First-principles data

Compound; Space group; Case; Theory; Result
AlVO4; F-43m; -; DFT (r2SCAN); lowest zone-center optical phonon frequency (negative if imaginary) -25.13 cm-1
AgCuHgGeSe4; I-4, tetragonal; (100)-plane biaxial strain: +1%, cell clamped out of plane; DFT (r2SCAN); lowest zone-center optical phonon frequency (negative if imaginary) 26.99 cm-1
K2Pb2Se3; C2/m, monoclinic; -; DFT (r2SCAN); "lowest zone-center optical phonon frequency (negative if imaginary) 22.00 cm-1; relative permittivity ε_r (electronic contribution, averaged over directions) 6.061; static refractive index n(0) averaged over directions 2.462"
AgZnVO4; I-4, tetragonal; (100)-plane biaxial strain: +1.6%, cell clamped out of plane; hybrid DFT (HSE06); lowest zone-center optical phonon frequency (negative if imaginary) 53.32 cm-1